formula; space group; system; method; remark; result
otherwise H-covered Si(110); -; band of the Si-H stretch of SiH bonded to three Si (2 modes per cell) at the reacting site after the step PH3(g) → PH2* + H* (at two bonded surface atoms (bare Ge and bare Ge)), 1.3 nm² cell; rev-vdW-DF2; the product may have lower forms; intensity-weighted mean harmonic frequency 2092 cm⁻¹
aminated monoclinic HfO2(001) bearing 3.8 μ-NH2 and 3.8 μ-OH per nm²; -; band of the antisymmetric deformation of CH3 bonded to Si (6 modes per cell) at the reacting site after the step N-H* + SiMe3(NMe2) → N-SiMe3* + HNMe2, cell area 1.1 nm²; rev-vdW-DF2; "such values missed their lab check in r2SCAN+rVV10; the product may have lower forms"; intensity-weighted mean harmonic frequency 1418 cm⁻¹
a-InGaZnO4 terminated by OH at an areal density of 6.9 nm⁻²; -; band of the O-H stretch of OH bonded to Ga (one mode per cell) at the reacting site before the step O-H* + MoO2Cl2 → O-MoO2Cl* + HCl, cell area 1.2 nm²; rev-vdW-DF2; "such values missed their lab check in r2SCAN+rVV10; one small patch, and a learned potential made the glass"; vibrational frequency in the harmonic approximation 3670 cm⁻¹
α-cristobalite SiO2(101) with 4.9 single silanols per nm²; -; "band of the Si-O stretch of OH bonded to Si (mixed with the motion of the slab's own bonds; bend of OH bonded to Si; the higher in wavenumber of 2 such; 7 modes per cell) at the reacting site before the step Zr-O-H* + HfCl4 → Zr-O-HfCl3* + HCl (earlier: ZrCl4 binds at O-H and loses Cl as HCl, then H2O replaces the grafted group's Cl with OH, releasing HCl (three times)), 1.6 nm² cell"; GGA-PBEsol; such values missed their lab check in r2SCAN+rVV10; intensity-weighted mean harmonic frequency 939 cm⁻¹
w-AlN; -; zirconium on the aluminum site next to the hydrogen interstitial, charge 0, Cs symmetry, local vibrational mode: the 2nd highest of 3; PBEsol at r2SCAN's lattice; -; vibrational frequency in the harmonic approximation 1414 cm⁻¹
β-Si3N4(10-10) with 4.5 NH2 and 4.5 NH per nm²; -; "band of the Hf-Cl stretch of Cl bonded to Hf (mixed with the wag of NH2 bonded to Si; the higher in wavenumber of 2 such; 2 modes per cell) at the reacting site after the step N-H* + HfCl4 → N-HfCl3* + HCl, 1.3 nm² cell"; GGA-PBEsol; "such values missed their lab check in r2SCAN+rVV10; the product may have lower forms; less sure, as it couples to atoms that were held"; intensity-weighted mean harmonic frequency 381 cm⁻¹
adsorbate-free Ru(0001); -; "band of the rock of CH3 bonded to Al and Ru (the higher in wavenumber of 2 such; one mode per cell) at the reacting site after the step AlMe3 → AlMe2* + Me*, cell area 1.0 nm²"; r2SCAN+rVV10; "such values missed their lab check in r2SCAN+rVV10; the product may have lower forms"; "vibrational frequency in the harmonic approximation 692 cm⁻¹; vibrational wavenumber in the harmonic approximation with hydrogen exchanged for deuterium 524 cm⁻¹"
4H-SiC; -; carbon on the silicon site next to nitrogen on the carbon site, 4H polytype, charge 0, Cs symmetry, local vibrational mode: the 3rd highest of 3, mostly of atoms other than the defect's C and N, in a phonon gap; r²SCAN; its lab check passed, but had no case like this; vibrational frequency in the harmonic approximation 708 cm⁻¹
monoclinic Ga2O3; -; beryllium on the gallium site next to iron on the gallium site, charge +1, at a 4-fold site of Ga and a 6-fold site of Ga, C1 symmetry, local vibrational mode: the highest of 2; RPBE at r2SCAN's lattice; its lab check passed, but had no case like this; vibrational frequency in the harmonic approximation 917 cm⁻¹
adsorbate-free Rh(111); -; band of the Rh-O stretch of O bonded to Mo and Rh (2 modes per cell) at the reacting site before the step MoO2Cl* → MoO2* + Cl* (earlier: MoO2Cl2 dissociates at its bond to Cl), cell area 1.0 nm²; GGA-PBEsol; such values missed their lab check in r2SCAN+rVV10; intensity-weighted mean harmonic frequency 378 cm⁻¹
bixbyite In2O3; Ia-3; Al on In's site next to Si on In's site, charge +1, C1 symmetry, local vibrational mode: the 2nd highest of 8 found about its light atoms, mainly a stretch of O-Si; HSE06 at r2SCAN's lattice; "its lab check passed, but had no case like this; the structure may be metastable in r2SCAN; the defect has a further local mode, which wasn't calculated"; vibrational frequency in the harmonic approximation 787 cm⁻¹
zinc-blende SiGe; F-43m; P on Ge's site next to interstitial O, an ordered alloy, charge +1, Cs symmetry, local vibrational mode: the 5th highest of 7; r²SCAN; -; "vibrational frequency in the harmonic approximation 430 cm⁻¹; harmonic vibrational frequency with silicon-30 substituted for silicon-28 at a site 1.60 Å from the defect's oxygen atom 426 cm⁻¹"
wurtzite GaN; No. 186; beryllium on the gallium site next to fluorine on the nitrogen site, charge -1, C1 but nearly Cs symmetry, local vibrational mode: the 2nd highest of 4, in a phonon gap; PBEsol at r2SCAN's lattice; its lab check passed, but had no case like this; vibrational frequency in the harmonic approximation 462 cm⁻¹
dimerized Ge(100)-(2×1) slab with one Ge–SH and one Ge–H bond per dimer (all Ge–SH on the same side of the row); -; band of the bend of SH bonded to Ge (2 modes per cell) at the reacting site after the step S-H* + Hf(NMe2)4 → S-Hf(NMe2)3* + HNMe2, cell area 1.3 nm²; r2SCAN+rVV10; the product may have lower forms; "intensity-weighted mean harmonic frequency 749 cm⁻¹; vibrational wavenumber in the harmonic approximation with hydrogen exchanged for deuterium 543 cm⁻¹"
adsorbate-free Mo(110); -; band of the O-C stretch of CH2 bonded to two Mo and O (one mode per cell) at the reacting site after the step OMe* → H2C=O* + H* (earlier: OMe is adsorbed alone), cell area 1.1 nm²; rev-vdW-DF2; "such values missed their lab check in r2SCAN+rVV10; the product may have lower forms"; vibrational frequency in the harmonic approximation 844 cm⁻¹
bixbyite Y2O3; -; aluminum on the yttrium site, charge 0, C2 symmetry, further mode above the host's phonon bands: the only one, largest on an O with 3 Y as neighbours; r²SCAN; -; vibrational frequency in the harmonic approximation 644 cm⁻¹
MgO; Fm-3m; N on O's site, charge +4, Cs symmetry, local vibrational mode: the 2nd highest of 4, an asymmetric O-N-O stretch; PBEsol at r2SCAN's lattice; its lab check passed, but had no case like this; vibrational frequency in the harmonic approximation 853 cm⁻¹
wurtzite BeO; No. 186; boron on the beryllium site next to the hydrogen interstitial, charge -4, C1 symmetry, local vibrational mode: the 2nd highest of 2, a bend or wag of H across its bond to B; RPBE at r2SCAN's lattice; the structure may be metastable in r2SCAN; vibrational frequency in the harmonic approximation 1195 cm⁻¹
hydroxylated monoclinic ZrO2(001), with 7.5 bridging OH per nm²; -; "band of the bend of OH bonded to Mo and two Zr (the lower in wavenumber of 2 such; one mode per cell) at the reacting site after the step O-H* + MoO2Cl2 → O-MoO2Cl* + HCl, 1.1 nm² cell"; rev-vdW-DF2; "such values missed their lab check in r2SCAN+rVV10; the product may have lower forms; less sure, as it couples to atoms that were held"; vibrational frequency in the harmonic approximation 583 cm⁻¹
cubic CaF2; No. 225; missing calcium atom next to the hydrogen interstitial, charge -1, C2v symmetry, local vibrational mode: the 2nd highest of 4, an asymmetric F-H-F stretch; r²SCAN; -; "vibrational frequency in the harmonic approximation 1263 cm⁻¹; harmonic frequency calculated in the 72-atom host supercell with one k-point 1270 cm⁻¹; harmonic wavenumber with deuterium substituted for the hydrogen atom of the defect 916 cm⁻¹"
bare Al(111); -; "band of the antisymmetric C-H stretch of CH3 bonded to Si (the higher in wavenumber of 2 such; 2 modes per cell) at the reacting site after the step SiMe3(NMe2) → SiMe3* + NMe2*, 1.1 nm² cell"; rev-vdW-DF2; "such values missed their lab check in r2SCAN+rVV10; the product may have lower forms"; intensity-weighted mean harmonic frequency 3032 cm⁻¹
2H-MoS2; No. 194; nitrogen on the sulfur site next to tungsten on the molybdenum site, 2H polytype, at the measured lattice, charge -1, Cs symmetry, local vibrational mode: the 3rd highest of 4; RPBE; -; vibrational frequency in the harmonic approximation 532 cm⁻¹